DFT results

compound; case; theory; remark; magnitude of the vacuum-level step across the film [eV]; ΔIP vs. bare film (bulk VBM reference, mean of both surfaces) [eV]
unsupported (001) nanosheet comprising 6 cationic layers of m-Hf₀.₅Zr₀.₅O₂ (P21/c); alternating Hf and Zr planes, 4 H₂O adsorbed per 27 Å² cell on each surface; r2SCAN+rVV10; "not checked against measurements; some molecules are loosely bound and turn easily; sensitive to the arrangement of H"; 0.17; -0.90